When a Zn atom (bonded to 4 O; 3.97 Å from the defect) at an O vacancy (charge 0; the missing O was bonded to 2 Ga and 1 Zn; nearest metals Zn at 1.6 Å, Ga at 1.7 Å, Ga at 2.3 Å, Ga at 2.8 Å and Zn at 3.7 Å) in a-In–Ga–Zn–O with cation ratio In:Ga:Zn = 1:2:1 is calculated with HSE06 on r2SCAN geometries (remark: such values missed their lab check; a learned potential made the glass), the quadrupole coupling C_Q of ⁶⁷Zn is 19.7 MHz.
When Li on Zn's site next to Mg on Zn's site in wurtzite ZnO (space group P63mc) (charge 0, spin 1/2, about Cs symmetry, nucleus: O with 3 Zn at 2.01 to 2.02 Å, with the most spin) is calculated with PBEsol on HSE06 geometries (remark: another electronic state than HSE06's), the isotropic ¹⁷O hyperfine coupling a is -10.4 MHz, the axial ¹⁷O hyperfine coupling b (A∥ = a + 2b) is -35.6 MHz, the quadrupole coupling eQVzz/h of ¹⁷O is -1.08 MHz and the net spin on the atom (in its Voronoi cell) is 0.247 electrons.
When the reaction MoH2(EtCp)2* → MoH2(EtCp)* + (EtCp)* on Mo(110) precovered with 9.1 CO per nm² (1.75 nm² of surface per periodic cell) is calculated with RPBE//rev-vdW-DF2 (remark: an adsorbate's ring lies on the surface, and has nearly left its metal; an adsorbed state may be short-lived; the barrier may be far too high, as the path may not begin at the reactant's lowest pose; the barrier may be far too high, as the top wasn't joined to the reactant; no saddle, as the path falls straight to the products; the reactant is unbound in this method, so this means little), the energy of the proposed path's top above the adsorbed reactant is 0.92 eV.
We ran LAK with a full core hole on r2SCAN geometries on an O atom (of a hydroxyl; neighbours In at 2.20 Å (which has 6 O), In at 2.21 Å (6 O), In at 2.38 Å (5 O); H at 0.967 Å; 0.97 Å from the defect) at interstitial H (charge +1; as a hydroxyl; nearest metals In at 2.6 Å, In at 2.7 Å, In at 2.7 Å, In at 3.0 Å and In at 3.1 Å) in a-In–Ga–Zn–O with cation ratio In:Ga:Zn = 4:1:1 (spectrum broadened by 1 eV, photon energies calibrated using the experimental ZnO peak) (remark: not checked against measurements; a learned potential made the glass) and found that its peak cross-section of the O K-edge absorption (1st of 3 peaks) is 1.21 Mb, its peak cross-section of the O K-edge absorption (2nd of 3 peaks) is 0.86 Mb and its peak cross-section of the O K-edge absorption (3rd of 3 peaks) is 0.72 Mb.
When Ta on Ga's site in zinc-blende GaAs (space group F-43m) (charge +2, no free-carrier scattering, 1e20 defects/cm³) is calculated with r2SCAN + T-matrix and Boltzmann transport (remark: this method missed its lab check on dopants that give free carriers; the defect's scattering is probably a little low), the reduction of the lattice thermal conductivity at 300 K is 51 % and the added thermal resistivity at 300 K is 25 m K/kW.
When the gas-phase Pt(PF₃)₃ + CH₃CH₂I → Pt(C₂H₅)I(PF₃)₃ oxidative addition transition state (S = 0 pathway) is calculated with ωB97X-D3(BJ), the magnitude of the imaginary frequency is 380 cm-1 and the total Hirshfeld charge on the first reactant's atoms is -0.01 e.
We ran DFT (r2SCAN) on B on Ga's site next to Sn on Ga's site in wurtzite GaN (space group P63mc) (charge +1, C1 symmetry, local vibrational mode: the 2nd highest of 7) (remark: may lie within the host's longitudinal optical band) and found that its isotope shift of the harmonic wavenumber (¹⁰B in place of ¹¹B at the defect's B) is 14.1 cm-1.
We ran hybrid DFT (HSE06) on gallium replacing magnesium (Ga_Mg) in cubic ordered Mg₀.₇₅Cd₀.₂₅Te (space group P-43m, cubic) (atomically ordered alloy) (remark: a charge may not be stable; this method missed its lab check on levels) and found that its zero phonon line (hole capture at charge 0) is 2.14 eV, its relaxation energy (hole capture at charge 0) is 0.44 eV, its mean phonon energy (hole capture at charge 0) is 18 meV, its lower bound on the Huang Rhys factor (hole capture at charge 0) is 24.2, its classical barrier to nonradiative capture (hole capture at charge 0) is 1.62 eV and its emission peak if radiative (hole capture at charge 0) is 1.69 eV.
When a hydrogen interstitial defect (Hᵢ) in cubic BAs (overall spin moment 1 μB when the defect charge is 0, 0 μB when it is -1, metastable arrangement when it is -1) is calculated with DD-r2SCAN, the mass-weighted displacement ΔQ between the charge states (0/-1) is 1.70 amu^½ Å and the largest displacement of an atom between the charge states (0/-1) is 0.19 Å.
When a Hf atom (in Cl2Hf; bonded to 2 Cl, and to 3 Ta of the surface) of reacted HfCl4 (split into Cl2Hf (on Ta) and 2 × Cl (on Ta)) on bare θ-TaN(0001), ending in Ta (areal coverage of 1.12 per square nanometer) is calculated with r2SCAN+rVV10 (remark: the surface is metastable, as it has a lower form; other products may be lower), the shortest bond length Hf-Cl is 2.41 Å, the longest bond length Hf-Cl is 2.47 Å, the shortest bond length Hf-Ta (to the surface) is 2.77 Å, the longest bond length Hf-Ta (to the surface) is 3.18 Å and the height above the adsorbate-free surface's top heavy atom is 2.3 Å.
We ran DFT (r2SCAN) on an O vacancy near the interface of HfO2 on Ge(001) (5.7 Å into the amorphous HfO2 from interface 1, the upper (001) face of Ge against HfO2, total charge +1, reaction: H in the O vacancy → the vacancy + H on a nearby anion) (remark: one path at one site in one model; may include a change elsewhere in the stack; only H's modes are counted; not checked against measurements) and found that its zero-point correction to the forward barrier (with hydrogen) is -0.079 eV, its zero-point correction to the forward barrier (with deuterium) is -0.056 eV, its zero-point correction to the reverse barrier (with hydrogen) is -0.190 eV, its zero-point correction to the reverse barrier (with deuterium) is -0.135 eV, its zero-point correction to the reaction energy (with hydrogen) is 0.112 eV and its zero-point correction to the reaction energy (with deuterium) is 0.079 eV.
We ran HSE06 ΔSCF on r2SCAN+rVV10 geometries on a surface Ga atom (bonded to 5 O, and to O of the adsorbate; 1.7 Å below the adsorbate-free surface's top heavy atom) beside the adsorbed product of the step O-ZnEt* + H2O → O-Zn(OH)* + C2H6 (earlier: ZnEt2 binds at O-H and loses Et as C2H6) on hydroxylated (010) surface of β-Ga₂O₃ with OH densities of 5.8 nm⁻² (terminal) and 5.8 nm⁻² (bridging) (areal coverage of 0.73 per square nanometer) (remark: its lab check passed, but had no case like this; the product may have lower forms) and found that its core-level Ga 2p3/2 binding-energy shift (relative to the substrate's own line) is 0.08 eV.